At the r2SCAN+rVV10 level, the band of the symmetric C-H stretch of CH3 bonded to Si (2 modes per cell) at the reacting site after the step O-H* + O-SiMe2(NMe2)* → (O)2SiMe2* + HNMe2 (earlier: SiMe2(NMe2)2 binds at O-H and loses NMe2 as HNMe2) on a-SiO2 (4.1 OH/nm²) (1.5 nm² cell) (remark: one small patch, and a learned potential made the glass; the product may have lower forms) shows a mean length of the stretching bonds of 1.094 Å and a Cartesian force constant between the bond's two atoms (along the bond) of 30.2 eV/Å².
At the PBEsol level, the band of the antisymmetric Ge-H stretch of GeH3 bonded to Si (one mode per cell) at the reacting site before the step GeH3* → GeH* + H2(g) (at two bonded surface atoms (Si-GeH3 and Si-H)) on H-terminated Si(110) (apart from the reaction site) (1.3 nm² cell) shows a mean length of the stretching bonds of 1.539 Å.